Simulation summary

bare amorphous InGaZnO4, surface O atom (bonded to Ga and In, and to In of the adsorbate; 0.8 Å below the adsorbate-free surface's top heavy atom) beside reacted (3-dimethylaminopropyl)dimethylindium (split into C6H15InN (on O) and CH3 (on In)), coverage 0.86 per nm²; r2SCAN on r2SCAN+rVV10 geometries (remark: one small patch, and a learned potential made the glass; other products may be lower); Bader charge of O (ground state): -1.29 e; Bader charge of O (with the core hole, counting its charge): -0.79 e
α-cristobalite SiO2(101) with 4.9 single silanols per nm², reaction O-Hf(NEtMe)3* + H2Se → O-Hf(NEtMe)2(SeH)* + HNEtMe (co-reactant's ligand exchange; following O-H* + Hf(NEtMe)4 → O-Hf(NEtMe)3* + HNEtMe; the grafted Hf is bonded to one O and one OH of the surface), 1.63 nm² cell; HSE06-D3(BJ)//r2SCAN+rVV10 (remark: not checked against measurements; includes a rearrangement after desorption; other bonds change too); desorption energy of the gaseous product: -0.67 eV